Simulation summary

[DD-r2SCAN] sapphire (Al2O3), Ca–C defect pair (Ca_Al–C_O), in its lowest form at each charge (remark: the pair may not be bound; the supercell may bias an open shell's anisotropy; not checked against measurements): strain derivative of the defect formation energy, dE_f/dε, for biaxial tension in the (001) plane, q = -2, EF at the VBM = -804 meV/%, dE_f/dε for uniaxial stress ∥ [100] (ε > 0 in tension, q = -2, EF = E_VBM, min. over orientations) = -297 meV/%, max ∂E_form/∂ε for [100] uniaxial stress, tension positive, maximum taken over orientations, charge state q = -2, εF = VBM = -274 meV/%